Computed values

Calculations on a Ru-on-Hf substitution in baddeleyite-type hafnium(IV) oxide (spin-1 center in the 0 charge state, symmetry close to C1) with DD-PBE0 on HSE06 geometries yield a N↑ − N↓ summed over all Hf atoms of 0.02 electrons, a N↑ − N↓ summed over all O atoms of 0.41 electrons and a N↑ − N↓ summed over all Ru atoms of 1.57 electrons.